First-principles data

GeSiAs2O (Cc), (0 1 0)-oriented surface, d_slab = 12.7 Å | PBEsol | average nearest-neighbor distance ⟨dNN⟩ 1.986 Å | slab thickness between the outermost nuclei 10.63 Å | minimum distance between any two atoms 1.643 Å
Bi5SbTe9 (Cm), sheet, 1 layer | PBE+D3(BJ) | average nearest-neighbor distance ⟨dNN⟩ 3.063 Å | thickness between the outermost atoms 7.554 Å | unit cell dimension a 7.508 Å
InAl3As4 (Cm), (0 1 0)-oriented surface, d_slab = 10.2 Å | PBEsol | average nearest-neighbor distance ⟨dNN⟩ 2.465 Å | slab thickness between the outermost nuclei 8.919 Å | minimum distance between any two atoms 2.418 Å
Ca3In2As4 (Pnnm), (0 0 1)-oriented surface, d_slab = 4.3 Å | PBEsol | average nearest-neighbor distance ⟨dNN⟩ 2.690 Å | slab thickness between the outermost nuclei 3.232 Å | minimum distance between any two atoms 2.598 Å
NbRu2Al (P4/mmm), (1 1 0)-oriented surface, d_slab = 6.6 Å | PBE | average nearest-neighbor distance ⟨dNN⟩ 2.611 Å | slab thickness between the outermost nuclei 4.583 Å | minimum distance between any two atoms 2.531 Å
In4Se3S (Cm), 2D slab, 2-layer | PBE+D3(BJ) | average nearest-neighbor distance ⟨dNN⟩ 2.615 Å | thickness between the outermost atoms 13.71 Å | mean interlayer d-spacing 8.281 Å
YSc (P-6m2), (11-20)-oriented surface, d_slab = 6.9 Å | PBEsol | average nearest-neighbor distance ⟨dNN⟩ 3.219 Å | slab thickness between the outermost nuclei 5.281 Å | minimum distance between any two atoms 3.168 Å
magnesium niobate (P-421m), (1 0 0)-oriented surface, d_slab = 7.1 Å | PBE | average nearest-neighbor distance ⟨dNN⟩ 1.887 Å | slab thickness between the outermost nuclei 6.795 Å | minimum distance between any two atoms 1.778 Å
rock-salt niobium monocarbide, (0 0 1)-oriented surface, d_slab = 4.5 Å | PBE | average nearest-neighbor distance ⟨dNN⟩ 2.135 Å | slab thickness between the outermost nuclei 2.245 Å | minimum distance between any two atoms 2.135 Å
B2 CoFe (Pm-3m), (1 1 0)-oriented surface, d_slab = 7.9 Å | PBEsol | average nearest-neighbor distance ⟨dNN⟩ 2.390 Å | slab thickness between the outermost nuclei 6.021 Å | minimum distance between any two atoms 2.344 Å
Nb2Mn (P-3m1), (0001)-oriented surface, d_slab = 5.7 Å | PBE (remark: doubtful) | average nearest-neighbor distance ⟨dNN⟩ 2.551 Å | slab thickness between the outermost nuclei 4.243 Å | minimum distance between any two atoms 2.404 Å
rhodium metal (Fm-3m), (0 0 1)-oriented surface, d_slab = 23.0 Å | PBE | average nearest-neighbor distance ⟨dNN⟩ 2.688 Å | slab thickness between the outermost nuclei 20.92 Å | minimum distance between any two atoms 2.651 Å
RuCoNi (P21/m), (100) surface, 8.7 Å film | PBEsol | average nearest-neighbor distance ⟨dNN⟩ 2.439 Å | slab thickness between the outermost nuclei 7.702 Å | minimum distance between any two atoms 2.417 Å
RuCuAl4 (R-3m), (11-20)-oriented surface, d_slab = 4.0 Å | LDA | average nearest-neighbor distance ⟨dNN⟩ 2.410 Å | slab thickness between the outermost nuclei 2.005 Å | minimum distance between any two atoms 2.374 Å
Co2ZrSi2 (I4/mmm), (1 0 0)-oriented surface, d_slab = 3.7 Å | PBEsol | average nearest-neighbor distance ⟨dNN⟩ 2.309 Å | slab thickness between the outermost nuclei 2.456 Å | minimum distance between any two atoms 2.213 Å
HfTi3 (Pmmm), (1 1 0)-oriented surface, d_slab = 7.3 Å | PBE | average nearest-neighbor distance ⟨dNN⟩ 2.822 Å | slab thickness between the outermost nuclei 4.783 Å | minimum distance between any two atoms 2.788 Å